DFT-HSE06 run on a regular Si-Si bond with added F near the interface of SiO2 on Si0.5Ge0.5(001) strained to Si, 1.6 Å into the Si0.5Ge0.5 from interface 1 (remark: one site in one model; its depth differs with its charge; not checked against measurements) finished: energy gained by moving F from an interstitial site 8.4 Å into Si0.5Ge0.5 to the bound site, E_F at the conduction-band edge of Si0.5Ge0.5 = 1.12 eV